Calculated properties

Calculations on ordered ZnS₀.₇₅Te₀.₂₅ (No. 156) with Stillinger-Weber (force field) (remark: without LO-TO splitting) yield a highest zone-center phonon of 449 cm⁻¹. Calculations on a sheet of In2SeS (P3m1) (4 layers) with HSE06@PBE (remark: doubtful) yield an ionization energy of 5.86 eV. Calculations on a two-dimensional structure of ordered WS₀.₂₅Se₁.₇₅ (No. 8) (2L) with SCAN (remark: doubtful) yield an electron affinity of 3.67 eV. Calculations on a two-dimensional structure of HfSSe (No. 156) (2L) with HSE06@PBE yield an electron affinity of 4.67 eV. With GGA-PBEsol, we obtain for a neutral aluminum monovacancy (V_{Al}) in rhombohedral perovskite LaAlO₃ (40-site supercell) a net spin moment of the cell of 2.999 μB and a largest spin moment on one atom of 0.203 μB. Calculations on a neutral tellurium-on-platinum antisite (Te_{Pt}) (next to 1 S, 3 Se and 2 Te) in ordered PtS₀.₅SeTe₀.₅ (No. 8) (36-site supercell) with GGA-PBE yield a density of states within about 0.4 eV of the Fermi level of 0.292 states/eV per atom. Calculations on RuPd2NiGe2 (P-4m2) with DFT-LDA yield a calculated band gap of 0.00 eV. Calculations on ZrGeSi (No. 22) with PW91 yield a density of states within about 0.4 eV of the Fermi level of 0.340 states/eV per atom.